- orthorhombic LaAsTe(101) on cubic KCl(100): r²SCAN+rVV10 with HSE06 band edges valence offset (film less substrate) 3.77 eV, conduction offset (film less substrate) -2.37 eV
- vertical GeI<sub>2</sub>/ZrS<sub>2</sub> heterostructure of monolayers: r²SCAN+rVV10 binding energy 11.8 meV/Å², spacing 3.52 Å, interface dipole -0.122 eV